Measurements on unstrained OsPTi (C22 (Fe2P type), P-62m) find a band gap of 0 eV (a metal, no gap). According to r²SCAN, OsPTi in P-62m (-3% biaxial strain in (10-10), no Poisson relaxation) has a computed energy band gap of 0.00 eV.